DFT results

- MgCdS2(11-20) surface (P3m1, no. 156), 8.1 Å slab: r2SCAN+D4 EA 3.58 eV
- SnSiO4(010) surface (Cmmm, no. 65), 6.4 Å slab: GGA-PBE EA 5.65 eV
- germanium telluride (Ibam, no. 72), nanosheet, 1 ML: HSE06 hybrid DFT EA 4.44 eV [measured: GeTe (R3m): electron affinity = 4.2 eV (2e+20 carriers per cm³, from Al-Al2O3-GeTe junction, tunnelling)]
- CsKMnH6(110) surface (F-43m, no. 216), 12.0 Å slab: GGA-PBE EA 2.86 eV
- hafnium silicate(010) surface (Cmmm, no. 65), 13.0 Å slab: GGA-PBE EA 5.93 eV
- TiGeO4(010) surface (Cmmm, no. 65), 16.3 Å slab: r2SCAN meta-GGA EA 6.56 eV
- InGa5Se6, nanosheet: PBE+D3(BJ) (remark: doubtful) EA 3.79 eV
- lithium zinc nitride, film with its surfaces parallel to the (110) planes, around 10 angstroms thick, outermost lithium swapped out for indium: GGA-PBEsol EA 3.02 eV
- EuSrAsI(11-20) surface (R3m, no. 160), 4.5 Å slab: GGA-PBEsol EA 2.34 eV
- Sc3Ga2N5(110) surface (I4/mmm, no. 139), 8.8 Å slab: GGA-PBEsol EA 3.21 eV
- lithium fluoride(001) surface (Fm-3m, no. 225), 17.6 Å slab: DFT-LDA EA 0.86 eV [measured: LiF (Fm-3m): electron affinity = 1 eV (nanostructure, 15 nm nanocrystalline film on Si(001), not epitaxial, (e)]
- Mg2SSe(11-20) surface (P3m1, no. 156), 10.4 Å slab: GGA-PBEsol EA 3.37 eV